Calculated properties

| crystal | space group | system | theory | result |
|---|---|---|---|---|
| cesium silver barium bromide (Cs3Ag2BaBr9) | P-3m1, trigonal | - | r2SCAN+rVV10 | electrons per atom (filled shells, Cs 5p) 6.0; band centre from the Fermi level (filled shells, Cs 5p) -7.41 eV; electrons per atom (filled shells, Ag 4d) 9.6; band centre from the Fermi level (filled shells, Ag 4d) -3.68 eV; electrons per atom (filled shells, Ba 5p) 6.0; band centre from the Fermi level (filled shells, Ba 5p) -11.75 eV |
| rubidium potassium plutonium bromide (Rb2KPuBr6) | P21/c, monoclinic | - | r2SCAN+U | volume 39.1 Å³ per atom |
| sodium thallium iron chloride (NaTlFeCl5) | C2/c, monoclinic | - | r2SCAN+U+rVV10 | mean Bader basin volume (Na) 9.4 Å³; mean Bader basin volume (Tl) 32.7 Å³; mean Bader basin volume (Fe) 11.4 Å³; mean Bader basin volume (Cl) 34.8 Å³ |
| lanthanum iron carbide (LaFeC2) | Cc, monoclinic | - | r²SCAN | volume 14.0 Å³ per atom |
| Cs4K3BaCl8 | R-3m | - | r2SCAN+rVV10 | states at the Fermi level per eV per atom of its element (Ba 5d) 1.61; states at the Fermi level per eV per atom of its element (Cl 3p) 0.015 |
| CsAg3HfS4 | P-43m | - | r2SCAN+rVV10 shifted to the HSE06 gap | direct absorption at 589 nm 0.00 per μm; efficiency of an ideal solar cell 0.5 μm thick by direct absorption 1.8 % |
| CaAgZnGa2 | I-4m2 | - | r²SCAN | interband ε2 (3 eV) 11; interband ε2 (5 eV) 5.5 |
| half-Heusler GdPtSb | - | recoil-free γ-ray resonance absorption by antimony-121 | r²SCAN | isomer shift against InSb (Sb) 1.29 mm/s; quadrupole coupling (Sb) 0.00 mm/s |
| Zr3Cu3Al2 intermetallic | P63/mcm, hexagonal | - | r²SCAN | mean Bader basin volume (Zr) 16.8 Å³; mean Bader basin volume (Cu) 19.4 Å³; mean Bader basin volume (Al) 12.5 Å³ |
| NbIrPd intermetallic | Cmcm, orthorhombic | - | r²SCAN | wavelength (dip in reflectance) 720 nm; reflectance (dip in reflectance) 54 % |
| strontium iridium zinc germanide (Sr2Ir3ZnGe4) | P-4m2, tetragonal | - | r²SCAN | nearest neighbours (Ir–Ge) 2.50 Å; nearest neighbours (Zn–Ge) 2.56 Å; nearest neighbours (Sr–Ge) 3.29 Å |
| HgSnSe | R3m | - | r2SCAN+rVV10 | nearest neighbours (Sn–Se) 2.70 Å; nearest neighbours (Hg–Se) 3.32 Å |
| barium indium oxide (Ba6In2O) | Fm-3m, cubic | - | r²SCAN | bulk modulus 21 GPa |
| C6H12N2S2 | P21/c | - | r2SCAN+rVV10 | elastic constant (C46) -3.3 GPa |
| TiCuZn2 intermetallic | P4/mmm, tetragonal | - | r²SCAN | electrons per atom (filled shells, Ti 3d) 3.2; band centre from the Fermi level (filled shells, Ti 3d) -1.53 eV; electrons per atom (filled shells, Cu 3d) 9.8; band centre from the Fermi level (filled shells, Cu 3d) -3.23 eV; electrons per atom (filled shells, Zn 3d) 9.9; band centre from the Fermi level (filled shells, Zn 3d) -7.43 eV |
| iron zinc nitride (Fe3ZnN) | R-3m, rhombohedral | - | r²SCAN | bulk modulus 168 GPa |